Calculated properties

According to PET-OMat-S (machine-learned potential), the (10-10) surface of NaHoS2 in R-3m (4.5 Å film) (remark: not the ground state) has an E_surf of 0.7 J/m².
According to DFT-HSE06, the (100) surface of RhAg₂F₈ in #12 (slab thickness = 9.6 Å) has a calculated Eg of 0.0 eV.
According to HSE12s, the point defect In_Zn in a sheet of SnZnSSe (substitution level 1/9) (remark: doubtful: the k-mesh, or the interpolation on it, may be too coarse) has a valence band maximum below the vacuum level of 4.2 eV.
At the HSEsol level, the (100) surface of Hf₂Zr₃Rh₃ in #71 (slab thickness = 5.1 Å) shows a calculated Eg of 0.0 eV.
At the r2SCAN+D3(BJ)-ATM level, Pd₅Sn₂ in #72 shows a DOS near EF (about ±0.4 eV) of 0.361 states/eV per atom.
At the DFT-r2SCAN level, the (010) surface of Sc2AgGa2 in C2/m (8.5 Å film) shows a work function Φ of 4.0 eV.
At the PET-OMAD-S (machine-learned potential) level, a neutral N interstitial in ZrTiTe4 in P2/m (48-atom cell, from the pure elements) (remark: doubtful: it includes the strain energy of another functional's geometry) shows an E_form of -0.2 eV.
At the DD-r2SCANH level, the point defect Ca_Ba (8-fold site) in monoclinic Ba₂TiO₄ (substitution level 1/8) shows a calculated largest energy gap near the Fermi level of 6.853 eV and a calculated HOMO-LUMO energy gap ΔEHL of 6.853 eV.